Calculated properties

Crystal	Space group	Theory	Remark	Lattice thermal conductivity along the a axis at 300 K from the Boltzmann transport equation with r2SCAN+U [W/m-K]	Lattice thermal conductivity along the b axis at 300 K (BTE, r2SCAN+U) [W/m-K]	κ_L along c at 300 K (r2SCAN+U, phonon BTE) [W/m-K]	Largest principal value of the r2SCAN+U BTE lattice thermal conductivity tensor at 300 K [W/m-K]	Orientation-averaged κ_ph at 300 K with all elements monoisotopic (Boltzmann transport, r2SCAN with a Hubbard U correction) [W/m-K]
Ta2V4O9	P3c1	r2SCAN+U	without scattering by spins	11.97	11.97	12.69	12.69	12.25